First-principles data

According to PBE, NiAs-type magnesium selenide (space group P6_3/mmc) has a formation energy from the elements of -1.23 eV per atom. Experiment gives MgSe (NaCl type (B1), Fm-3m) a formation enthalpy of -272 kJ/mol (298 K).

According to PBE, NaPCO (space group R3m) (remark: doubtful: it relaxed to a cell whose proportions differ from the given one's by over 8%) has a formation energy from the elements of -0.53 eV per atom.

According to LDA, TaMo2 (space group I4/mmm) has a formation energy from the elements of -0.17 eV per atom.

At the LDA level, YScGaN3 (space group P3m1) shows a formation energy from the elements of -1.53 eV per atom.